First-principles data

GeBiSbTe4 (space group R3m), sheet, 1 layer by vdW-DF-cx (remark: doubtful) -> electron affinity 4.76 eV
(1 1 0) β-lithium antimonide surface, 18.5 Å thick film by optB88-vdW -> electron affinity 3.07 eV [lab value: Li3Sb (hexagonal, P63/mmc): electron affinity = 2.9 eV (n-type photocathode)]
(112̄0) wurtzite aluminium phosphide surface (space group P6₃mc), 11.6 Å thick film by rSCAN -> electron affinity 3.97 eV
(112̄0) CuPt-ordered In₀.₅Ga₀.₅Sb surface (space group R3m), 4.5 Å thick film by DFT (PBEsol) -> electron affinity 3.84 eV
LN (LiNbO₃), (101̄1)-oriented film, slab thickness of about 9 Å by optB88-vdW -> electron affinity 3.81 eV
(0 1 0) HgCd₂SeTe₂ surface (space group Imm2), 4.6 Å thick film by DFT (PBE) -> electron affinity 3.82 eV
(112̄0) B₂NP surface (space group R3m), 7.2 Å thick film by DFT (PBEsol) -> electron affinity 4.89 eV
(1 0 0) ordered RuSbTe₀.₅S₀.₅ surface (space group P2₁), 11.9 Å thick film by LAK -> electron affinity 4.63 eV